the gas-phase ion-pair formation e⁻ + SiH3(Me-amd) → SiH3⁺ + Me-amd⁻ + e⁻ (Me-amd: N,N'-dimethylacetamidinato) was studied in PBE0-D3(BJ)//ωB97X-D3(BJ) (remark: not checked against measurements), where its thermochemical threshold energy at 0 K equals 10.37 eV.
the process PdH2(g) + e⁻ → PdH(g) + H⁺(g) + 2e⁻ was studied in CCSD(T)//ωB97X-D3(BJ) (remark: not checked against measurements; a species has a lower, rearranged form), where its thermochemical threshold energy at 0 K equals 14.68 eV.
Within PBE0-D3(BJ)//ωB97X-D3(BJ), the gas-phase dissociative electron attachment e⁻ + GaH3(SMe2) → GaH3⁻ + Me2S (remark: not checked against measurements) is found to have a thermochemical threshold energy at 0 K of 0.43 eV.
Within r2SCAN-D4//ωB97X-D3(BJ), dissociative electron ionisation of an isolated CF3CH2CHF2 molecule into CHF2CH2CF2⁺, atomic fluorine and 2 outgoing electrons (parent molecule: 1,1,1,3,3-pentafluoropropane) is found to have a thermochemical threshold energy at 0 K of 13.24 eV.
Within B2GP-PLYP-D3(BJ)//ωB97X-D3(BJ), the process WO2Br2(g) + e⁻ → WO2Br(g) + Br⁺(g) + 2e⁻ (remark: not checked against measurements) is found to have a thermochemical threshold energy at 0 K of 15.83 eV.
Within ωB97M-V//ωB97X-D3(BJ), the gas-phase dissociative electron attachment e⁻ + Si(vinyl)Cl3 → SiCl3⁻ + C2H3 (remark: not checked against measurements) is found to have a thermochemical threshold energy at 0 K of 1.33 eV.
the gas-phase ion-pair formation e⁻ + Ir(CO)(CNMe) → Ir(CO)⁺ + CNMe⁻ (as loosely held pieces) + e⁻ (CNMe: methyl isocyanide) was studied in CCSD(T)//ωB97X-D3(BJ) (remark: not checked against measurements), where its thermochemical threshold energy at 0 K equals 11.12 eV.
gas-phase negative ion formation via e⁻ + VOBr3 → VOBr2⁻ + Br was studied in CCSD(T)//ωB97X-D3(BJ) (remark: not checked against measurements; some of this molecule's thresholds have a large triples correction), where its thermochemical threshold energy at 0 K equals 0.02 eV.
the gas-phase dissociative ionization e⁻ + ZnMe(OCH2CF3) → Zn(OCH2CF3)⁺ (rearranged) + CH3 + 2 e⁻ was studied in PBE0-D3(BJ)//ωB97X-D3(BJ) (remark: not checked against measurements), where its thermochemical threshold energy at 0 K equals 11.51 eV.
Within ωB97M-V//ωB97X-D3(BJ), the gas-phase ion-pair formation e⁻ + BCl2(Me-amd) → BCl2⁺ + Me-amd⁻ + e⁻ (Me-amd: N,N'-dimethylacetamidinato) (remark: not checked against measurements) is found to have a thermochemical threshold energy at 0 K of 10.93 eV.
the gas-phase dissociative ionization e⁻ + MoCl(OMe) → MoCl⁺ + OCH3 + 2 e⁻ was studied in ωB97M-V//ωB97X-D3(BJ) (remark: not checked against measurements), where its thermochemical threshold energy at 0 K equals 11.50 eV.
Within CCSD(T)//ωB97X-D3(BJ), the gas-phase dissociative ionization e⁻ + Si(OMe)2 → Si(OMe) + OCH3⁺ (rearranged) + 2 e⁻ (remark: not checked against measurements) is found to have a thermochemical threshold energy at 0 K of 11.97 eV.
Within B2GP-PLYP-D3(BJ)//ωB97X-D3(BJ), the gas-phase dissociative electron attachment e⁻ + Te(NMe2)2 → Te(NMe2) + NMe2⁻ (remark: not checked against measurements) is found to have a thermochemical threshold energy at 0 K of 1.28 eV.
the gas-phase ion-pair formation e⁻ + MoCp2(NH2) → MoCp2⁺ + NH2⁻ + e⁻ was studied in ωB97M-V//ωB97X-D3(BJ) (remark: not checked against measurements), where its thermochemical threshold energy at 0 K equals 7.52 eV.
Within PBE0-D3(BJ)//ωB97X-D3(BJ), the gas-phase dissociative ionization e⁻ + HfI(NMe2)2 → Hf(NMe2)2 + I⁺ + 2 e⁻ (remark: not checked against measurements; includes a large, rough spin-orbit shift) is found to have a thermochemical threshold energy at 0 K of 14.25 eV.
Within ωB97M-V//ωB97X-D3(BJ), the gas-phase dissociative ionization e⁻ + ZrCpCl → ZrCp + Cl⁺ + 2 e⁻ (remark: not checked against measurements; a ground state's spin is unsure) is found to have a thermochemical threshold energy at 0 K of 18.62 eV.